formula & system & functional & remark & O-Ti separation at the saddle point (bond formed in the reaction) [Å] & H-O separation at the saddle point (bond formed in the reaction) [Å] & H-O separation at the saddle point (bond broken in the reaction) [Å] & ω$_{imag}$ at the TS, lower bound on its absolute value [1/cm] \\
\hline
TiO$_{2}$ (rutile, P4₂/mnm, clean (110) surface) & ligand transfer O* + Htfac → O-H* + tfac* (tfac = trifluoroacetylacetonate), which hands tfac to a top Ti atom (originally bonded to 5 O), 1.15 nm² surface cell & r²SCAN+rVV10 & sensitive to the slab's thickness & 2.34 & 1.91 & 0.99 & 47 \\